We ran r2SCAN+rVV10 on a neutral Sn-on-S antisite defect (Sn_S) (next to 5 Pb) in lead tin sulfide Pb3SnS4 (Amm2, #38) (calculated in a cell of 24 atoms) and found that its mean outward relaxation of the nearest neighbours around the defect is 0.085 Å and its displacement d_max of the most displaced host atom is 0.166 Å.

When a neutral Ru-on-Nb antisite defect (Ru_Nb) in intermetallic Nb2Ru2Au (P4/mbm, #127) (calculated in a cell of 30 atoms) is calculated with r²SCAN, the mean outward relaxation of the nearest neighbours around the defect is -0.016 Å and the displacement d_max of the most displaced host atom is 0.061 Å.

We ran r²SCAN on a neutral Pt-site vacancy (V_Pt) (site 3 of 3) in intermetallic Pt3In (C2/m, #12) (calculated in a cell of 32 atoms) and found that its mean outward relaxation of the nearest neighbours around the defect is -0.041 Å and its displacement d_max of the most displaced host atom is 0.106 Å.

We ran r²SCAN on a neutral Co vacancy in Co4PdSe8 (I-4m2) (26-atom cell) and found that its mean outward relaxation of the nearest neighbours around the defect is 0.010 Å and its displacement d_max of the most displaced host atom is 0.401 Å.

We ran r²SCAN on a neutral Cu-site vacancy (V_Cu) in intermetallic Pt2CuZn (R-3m, #166) (calculated in a cell of 36 atoms) and found that its mean outward relaxation of the nearest neighbours around the defect is -0.010 Å and its displacement d_max of the most displaced host atom is 0.026 Å.

When a neutral Zn-site vacancy (V_Zn) (4-fold site) in intermetallic Ba2MgZn3Al4 (P-4m2, #115) (calculated in a cell of 30 atoms) is calculated with r²SCAN, the mean outward relaxation of the nearest neighbours around the defect is 0.232 Å and the displacement d_max of the most displaced host atom is 0.258 Å.

When a neutral Co vacancy in CoAl3 (Cmcm) (24-atom cell) is calculated with r²SCAN, the mean outward relaxation of the nearest neighbours around the defect is -0.019 Å and the displacement d_max of the most displaced host atom is 0.113 Å.

We ran PBEsol on a neutral Y-site vacancy (V_Y) (next to 3 Pt and 3 Se) in Pt3Y8PSe4 (R-3m, #166) (calculated in a cell of 32 atoms) and found that its mean outward relaxation of the nearest neighbours around the defect is -0.381 Å and its displacement d_max of the most displaced host atom is 0.671 Å.

When a neutral C-on-N antisite defect (C_N) (next to 6 Nb) in Nb2Ta3C2N3 (P3m1, #156) (calculated in a cell of 40 atoms) is calculated with r²SCAN, the mean outward relaxation of the nearest neighbours around the defect is -0.006 Å and the displacement d_max of the most displaced host atom is 0.015 Å.

When a neutral Al vacancy (next to 4 Sb) in Ga2Al4AsSb5 (C2) (36-atom cell) is calculated with r²SCAN, the mean outward relaxation of the nearest neighbours around the defect is -0.219 Å and the displacement d_max of the most displaced host atom is 0.293 Å.

We ran r²SCAN on a neutral Sr-on-Mg antisite defect (Sr_Mg) (site 1 of 3) in intermetallic SrMg6Al2 (P4/mmm, #123) (calculated in a cell of 72 atoms) and found that its mean outward relaxation of the nearest neighbours around the defect is 0.168 Å and its displacement d_max of the most displaced host atom is 0.198 Å.

We ran r²SCAN on a neutral Al-site vacancy (V_Al) in gallium aluminum nitride GaAlN2 (P4/nmm, #129) (calculated in a cell of 32 atoms) and found that its mean outward relaxation of the nearest neighbours around the defect is 0.111 Å and its displacement d_max of the most displaced host atom is 0.226 Å.

When a neutral In vacancy in PuIn3 (Pm-3m) (32-atom cell) is calculated with PBEsol, the mean outward relaxation of the nearest neighbours around the defect is -0.035 Å and the displacement d_max of the most displaced host atom is 0.060 Å.

We ran r²SCAN on a neutral N-site vacancy (V_N) (site 5 of 5) in Al3B2N5 (R3m, #160) (calculated in a cell of 40 atoms) and found that its mean outward relaxation of the nearest neighbours around the defect is -0.022 Å and its displacement d_max of the most displaced host atom is 0.069 Å.

When a neutral Nb-site vacancy (V_Nb) in intermetallic ZrNbGa (P4/nmm, #129) (calculated in a cell of 24 atoms) is calculated with r²SCAN, the mean outward relaxation of the nearest neighbours around the defect is -0.035 Å and the displacement d_max of the most displaced host atom is 0.133 Å.

We ran r²SCAN on a neutral O vacancy (site 4 of 4) in HfGe3O8 (P2/m) (48-atom cell) and found that its mean outward relaxation of the nearest neighbours around the defect is -0.146 Å and its displacement d_max of the most displaced host atom is 0.515 Å.